Within detailed balance with unit sticking on rev-vdW-DF2, CH2CCHC(CH2)OH on Mo(111) (remark: this method missed its lab check on binding energies) is found to have a log10 of the desorption rate constant in s⁻¹ (200 °C) of -22.5, a log10 of the desorption rate constant in s⁻¹ (300 °C) of -15.1 and a log10 of the desorption rate constant in s⁻¹ (400 °C) of -10.0.